First-principles data

crystal, symmetry, system, theory, remark, result
Sr₂Ag₂In, "P4/mbm, no. 127", -, PET-MAD-S 1.6 (machine-learned potential), -, E_f -0.36 eV atom⁻¹
PbSn₂Se₂Te, "P3m1, no. 156", "(112̄0) surface plane, thickness t = 8.6 Å", r2SCAN meta-GGA, -, specific surface energy 0.19 J m-2
Sr₂AgGa, "P4/mmm, no. 123", -, HSE06 hybrid DFT, doubtful, average electron speed at the Fermi level 5.872 10⁵ m/s
ordered Cd₀.₂₅Zn₀.₇₅S, "Cm, no. 8", -, GAM, doubtful: it includes the strain energy of another functional's geometry, E_f -0.61 eV atom⁻¹
Cs₂CaI₄, "I4/mmm, no. 139", "(100) surface plane, thickness t = 12.1 Å", GGA-PBEsol, -, specific surface energy 0.11 J m-2
La₄Ni₃Pb₄, "R3, no. 146", "Sr at the La position (7-fold site), on 1 of 12 sublattice sites", vdW-DF-cx, doubtful: it includes the strain energy of another functional's geometry, substitution energy E_sub 0.12 eV
Sr₂Ru₂As₂N, "C2/m, no. 12", "Ge at the As position, on 1 of 8 sublattice sites", r²SCAN+SOC, -, density of electronic states g(E) within roughly 0.4 eV on either side of the Fermi level 0.475 states/eV per atom
Mo₂VReS₈, "Cm, no. 8", "Sb at the S position (site 6 of 8), on 1 of 16 sublattice sites", r²SCAN+D3(BJ), -, substitution energy E_sub 0.69 eV